Simulation summary

Compound	System	Theory	Remark	Result
w-GaN:(Be,O) with Be substituting 2.08% of cations and O substituting 2.08% of anions	stress-free, one quasi-random Ga47BeN47O cell, uniform polarization reversal through the layered hexagonal structure	DFT (PBEsol)	not checked against measurements	ΔEsw (switching barrier) 455.2 meV per formula unit; total energy change on polarization reversal with the dopant configuration frozen 0.0 meV per formula unit; Psp (half the switching charge along c) 133.4 μC/cm2
wurtzite-type GaN with lutetium substituted on 8.33% of the cation sites	(0001) film at +3% biaxial strain, one quasi-random Ga44Lu4N48 cell, lowest unconstrained path found for polarization reversal in 48 formula units	DFT (PBEsol)	not checked against measurements	ΔEsw (switching barrier) 86.3 meV per formula unit
o-HfO2:Zr (Pca2₁, 50% of cations) with the dopants filling successive neighbouring cation planes stacked along [100]	stress-free, Hf16Zr16O64 cell, uniform polarization reversal with oxygen crossing the cation planes, through Pbcm	r2SCAN+rVV10	not checked against measurements	ΔEsw (switching barrier) 148.1 meV per formula unit; total energy change on polarization reversal with the dopant configuration frozen 0.0 meV per formula unit; Psp (half the switching charge along c) 67.2 μC/cm2
ytterbium-doped Hf0.5Zr0.5O2 in the polar Pca2_1 phase, Yb on 6.25% of cation sites with compensating V_O on 1.56% of O sites	stress-free, one quasi-random Hf15Zr15Yb2O63 cell, uniform polarization reversal through the tetragonal structure	r2SCAN meta-GGA	not checked against measurements	ΔEsw (switching barrier) 46.2 meV per formula unit; total energy change on polarization reversal with the dopant configuration frozen 12.0 meV per formula unit; Psp (half the switching charge along c) 47.7 μC/cm2
wurtzite-type AlN with gadolinium substituted on 8.33% of the cation sites	(0001) film at -1% biaxial strain, one quasi-random Al44Gd4N48 cell, lowest unconstrained path found for polarization reversal in 48 formula units	DFT (PBEsol)	not checked against measurements	ΔEsw (switching barrier) 72.3 meV per formula unit
polar orthorhombic (Pca21) ZrO2 with Sr on 3.12% of the cation sites and compensating vacancies on 1.56% of the O sites	(001) film at 0% biaxial strain, one quasi-random Zr31SrO63 cell, uniform polarization reversal through the tetragonal structure	DFT (PBEsol)	not checked against measurements	ΔEsw (switching barrier) 37.1 meV per formula unit; total energy change on polarization reversal with the dopant configuration frozen 22.6 meV per formula unit; Psp (half the switching charge along c) 48.9 μC/cm2
wurtzite Al0.67Sc0.33N with La on 8.33% of the cation sites	(0001) film at -3% biaxial strain, one quasi-random Al28Sc16La4N48 cell, uniform polarization reversal through the layered hexagonal structure	r2SCAN+rVV10	not checked against measurements	ΔEsw (switching barrier) 457.6 meV per formula unit; total energy change on polarization reversal with the dopant configuration frozen 12.2 meV per formula unit; Psp (half the switching charge along c) 121.8 μC/cm2
polar orthorhombic (Pca21) Hf0.5Zr0.5O2 with Lu on 12.5% of the cation sites and Nb on 12.5% of the cation sites	stress-free, one quasi-random Hf12Zr12Lu4Nb4O64 cell, uniform polarization reversal with oxygen crossing the cation planes, through Pbcm	HSE06 on r2SCAN+rVV10 geometries	not checked against measurements	ΔEsw (switching barrier) 162.4 meV per formula unit
wurtzite-type GaN with boron substituted on 16.7% of the cation sites	(0001) film at -2% biaxial strain, one quasi-random Ga40B8N48 cell, lowest unconstrained path found for polarization reversal in 48 formula units	r2SCAN meta-GGA	not checked against measurements	ΔEsw (switching barrier) 109.3 meV per formula unit
polar o-Hf0.5Zr0.5O2 with 25% of the cations replaced by Ce	stress-free, one quasi-random Hf12Zr12Ce8O64 cell, uniform polarization reversal with oxygen crossing the cation planes, through Pbcm	HSE06 on r2SCAN+rVV10 geometries	not checked against measurements	ΔEsw (switching barrier) 169.3 meV per formula unit
Gd,Nb-codoped polar orthorhombic ZrO2 (Pca2₁) with 6.25% Gd and 6.25% Nb on the cation sites	stress-free, one quasi-random Zr28Gd2Nb2O64 cell, lowest unconstrained path found for polarization reversal in 32 formula units	r2SCAN meta-GGA	not checked against measurements	ΔEsw (switching barrier) 23.6 meV per formula unit
polar o-Hf0.5Zr0.5O2 with 12.5% of the cations replaced by Sn	stress-free, one quasi-random Hf14Zr14Sn4O64 cell, uniform polarization reversal with the polar and spacer layers swapping roles	r2SCAN meta-GGA	not checked against measurements	ΔEsw (switching barrier) 27.3 meV per formula unit; total energy change on polarization reversal with the dopant configuration frozen 0.1 meV per formula unit; Psp (half the switching charge along c) 44.9 μC/cm2